DFT results

Crystal & Space group & System & Functional & Result \\
\hline
hafnium tungsten molybdenum nitride (HfW2MoN4) & #164 & -1.5% biaxial strain in the (10-10) plane & MACE-MPA-0 (machine-learned potential) & ΔE vs. the undeformed cell 9.193 meV/atom; average of the two in-plane principal stresses (tension taken as positive) -9.244 GPa \\
WMoN2 & Pmm2 & +0.75% uniaxial strain along [100] & SevenNet-0 (machine-learned potential) & ΔE vs. the undeformed cell 0.508 meV/atom; σ_uniaxial (tensile > 0) 2.071 GPa \\